clean W(110) surface, reaction OctSH → C8H17S* + H* (by S-H scission; OctSH = 1-octanethiol), 1.48 nm² cell, gas at 10 Pa
functional: transition-state theory on rev-vdW-DF2//r²SCAN+rVV10
remark: this method missed its lab check on sticking probabilities; crowded by its periodic images
Arrhenius Ea of the reaction from the adsorbed state at 250 °C: 0.23 eV
log10 of the forward rate constant from the adsorbed state (s⁻¹) at 250 °C: 10.5
log10 of the back-reaction rate constant in s⁻¹ at 250 °C: -3.7
log10 of the reaction probability per surface collision at 250 °C: 0.0

amorphous Al2O3 with 7.2 OH per nm², reaction [C4H9O3P]H* + Hf(NMe2)4 → [C4H9O3P]Hf(NMe2)3* + HNMe2 (Hf(NMe2)4 = tetrakis(dimethylamido)hafnium) at a full inhibitor layer of butylphosphonic acid (bound by BuPO3H2 + OH* → PC4H10O3* + H2O; 5.4 per nm²), 1.11 nm² cell, gas at 10 Pa
functional: transition-state theory on HSE06-D3(BJ)//r²SCAN+rVV10
remark: not checked against measurements; from a constrained structure, not a true saddle; one patch of a glass that a learned potential made; the reference layer relaxed to a lower form; the slab has a lower form; the top may be a constrained point on the way into the layer; with estimated vibrations
Arrhenius Ea of the reaction from the adsorbed state at 250 °C: 1.16 eV
log10 of the forward rate constant from the adsorbed state (s⁻¹) at 250 °C: -1.3
log10 of the reaction probability per surface collision at 250 °C: -15.1

amorphous HfO2 with 6.7 OH/nm², reaction O-H* + HfCl4 → O-HfCl3* + HCl at a full inhibitor layer of bis(dimethylamino)dimethylsilane (bound by SiMe2(NMe2)2 + H* → SiC4H12N* + C2H7N; 1.7 per nm²), less one molecule per cell,, 1.19 nm² cell, gas at 10 Pa
functional: transition-state theory on HSE06-D3(BJ)//r²SCAN+rVV10
remark: not checked against measurements; from a constrained structure, not a true saddle; one patch of a glass that a learned potential made; the true top may be higher; with estimated vibrations
Arrhenius Ea of the reaction from the adsorbed state at 250 °C: 0.91 eV
log10 of the forward rate constant from the adsorbed state (s⁻¹) at 250 °C: 4.3
log10 of the reaction probability per surface collision at 250 °C: 0.0

amorphous SiO2 with 4.1 OH/nm², reaction O-H* + Ru(EtCp)2 → O-Ru(EtCp)* + EtCpH (Ru(EtCp)2 = bis(ethylcyclopentadienyl)ruthenium) at a full inhibitor layer of dichlorodimethylsilane (bound by SiMe2Cl2 + H* → SiC2H6Cl* + HCl; 2.8 per nm²), 1.45 nm² cell, gas at 10 Pa
functional: transition-state theory on r²SCAN+rVV10
remark: not checked against measurements; one patch of a glass that a learned potential made; the slab has a lower form; with estimated vibrations
Arrhenius Ea of the reaction from the adsorbed state at 250 °C: 2.31 eV
log10(A / s⁻¹) for the reaction from the adsorbed state at 250 °C: 11.1
log10 of the forward rate constant from the adsorbed state (s⁻¹) at 250 °C: -11.1
log10 of the back-reaction rate constant in s⁻¹ at 250 °C: 9.4
Arrhenius desorption energy E_des of the gaseous product, T = 250 °C: 0.74 eV
base-10 logarithm of the Arrhenius A factor for release of the gaseous product from the surface, in s⁻¹, at 250 °C: 17.7